Calculated properties

Compound & Symmetry & System & Method & Result \\
\hline
Janus SnSSe & - & -1.6% biaxial strain in the (0001) plane & PBE+D3(BJ) & energy relative to the unstrained cell 5.257 meV/atom; mean in-plane stress, positive in tension -2.222 GPa \\
NiAl & R$\bar{3}$m & +1.6% uniaxial strain along [1-100], other dimensions held & MEAM (force field) & energy relative to the unstrained cell 1.861 meV/atom; uniaxial stress, positive in tension 2.829 GPa \\
AlGa$_{3}$O$_{6}$ & R3 & -0.8% biaxial strain in the (10-10) plane & DFT (PBEsol) & energy relative to the unstrained cell 1.649 meV/atom; mean in-plane stress, positive in tension -3.206 GPa \\
MAX-phase Mo$_{2}$GaC & - & +2.4% biaxial strain in the (0001) plane & PET-OMAD-S (machine-learned potential) & energy relative to the unstrained cell 9.431 meV/atom; mean in-plane stress, positive in tension 4.953 GPa \\
Tl$_{2}$OsCl$_{3}$Br$_{3}$ & Fmm2 & +1.2% biaxial strain in the (001) plane & SevenNet-l3i5 (machine-learned potential) & energy relative to the unstrained cell 0.353 meV/atom; mean in-plane stress, positive in tension 0.147 GPa \\
HfPtS$_{4}$ & - & 2D form, +0.5% biaxial strain in its plane & RPBE & energy relative to the unstrained cell 0.381 meV/atom; mean in-plane stress, positive in tension 0.395 N/m \\
Ti$_{3}$Mo$_{3}$C$_{2}$N$_{4}$ & P$\bar{3}$m1 & +3.6% shear strain between [11-20] and [1-100] & PET-OMat-S (machine-learned potential) & energy relative to the unstrained cell 6.110 meV/atom; shear stress 5.341 GPa \\
ZnTe & P63mc & +1% uniaxial strain along [0001] & DFT-LDA & energy relative to the unstrained cell 0.659 meV/atom; uniaxial stress, positive in tension 0.751 GPa \\
Hf$_{2}$Zr$_{3}$O$_{10}$ & I4/mmm & +2% biaxial strain in the (001) plane & PET-OMAD-S (machine-learned potential) & energy relative to the unstrained cell 15.68 meV/atom; mean in-plane stress, positive in tension 11.22 GPa \\
MoO$_{3}$ & - & 2D form, +1.2% biaxial strain in its plane & revTPSS & energy relative to the unstrained cell 1.851 meV/atom; mean in-plane stress, positive in tension 1.677 N/m \\
rock-salt ScS & - & -1% biaxial strain in the (001) plane & MACE-MPA-0 (machine-learned potential) & energy relative to the unstrained cell 3.313 meV/atom; mean in-plane stress, positive in tension -3.114 GPa \\
ZrNiAl & P$\bar{6}$2m & -3% biaxial strain in the (0001) plane & PET-MAD-S 1.6 (machine-learned potential) & energy relative to the unstrained cell 2.204 meV/atom; mean in-plane stress, positive in tension -0.581 GPa \\